Calculated properties

SevenNet-l3i5+D3(BJ) (machine-learned potential) predicts that In6NP4As (R3) has a stiffness matrix element C44 of 23.59 GPa, a Poisson's ratio (Voigt–Reuss–Hill average) of 0.302, a Vickers hardness H_V from an empirical formula of 4.071 GPa, a polycrystalline longitudinal elastic wave velocity v_l of 4.252 km/s, a transverse sound velocity v_t of the polycrystalline aggregate of 2.266 km/s and a Debye temperature derived from elastic moduli of 262.1 K.
r2SCAN+rVV10 predicts that ZrRu2N3 (P4/mmm) has a density of states within about 0.4 eV of the Fermi energy of 0.624 states/eV per atom, an electron spin polarization in an energy window around E_F of -43.70 % and a maximum local spin moment of 1.084 μB.
PET-MAD-S 1.6 (machine-learned potential) gives Ga2Al4P3N3 (P3m1) a K_0 of 124 GPa.
PBEsol+DMFT gives Ti2Mo2N3 (I4/mmm) a max. long-lived d moment (PM state) of 0.038 μB, a max. d-shell μ_inst of 1.720 μB and a quasi-particle mass in units of the bare band mass of 1.154.
r2SCAN gives Hf4Cr (I4/m) a K_0 of 111 GPa.
PBEsol gives Ba2InO3F (P4/nmm) (-1% biaxial strain in the (001) plane) a softest optical mode frequency at q = 0 (negative if unstable) of 40.76 cm^-1, a relative permittivity ε_r (electronic contribution, averaged over directions) of 3.945, a directionally averaged long-wavelength refractive index of 1.986 and a Δn (n_e − n_o) of -0.050.
HSE06 gives half-Heusler HfPtGe (F-43m) (+3.6% uniaxial strain along [001], other dimensions held) a softest optical mode frequency at q = 0 (negative if unstable) of 156.5 cm^-1.
WC predicts that CaNi2PdZn2 (P-3m1) has a density of states within about 0.2 eV of the Fermi energy of 0.435 states/eV per atom.